First-principles data

## monoclinic Al2FeNi2Zn (Pm), -1% uniaxial strain along [001]
PBE results
longest distance from Al to its first shell of neighbours: 2.966 Å
mean transverse strain: 0.328 %

## beta-Al2Ca3N4, -1% uniaxial strain along [001]
PBE results
longest distance from Al to its first shell of neighbours: 1.984 Å
mean transverse strain: 0.254 %